DFT results

Compound  Space group  Theory  Result
strontium hafnium sulfide (SrHfS$_3$)  No. 148  r2SCAN+rVV10  electron density of states mass 4.1 m_e; effective density of conduction states at 300 K 2.1e+20 per cm³; distance to the next conduction band 0.31 eV; hole mass 0.93 m_e; hole density of states mass 1.3 m_e; effective density of valence states at 300 K 3.9e+19 per cm³
Ba$_4$AcIr$_3$O$_{12}$  No. 12  HSE06  sizes of the largest moments within atomic spheres (Ir) 0.63 μB; sizes of the largest moments within atomic spheres (O) 0.16 μB
TlSb(AsO$_4$)$_2$  No. 147  r²SCAN  mean electron effective mass 0.87 electron masses
LaNi$_9$In$_2$  No. 127  r²SCAN  net magnetic moment 0.00 μB per atom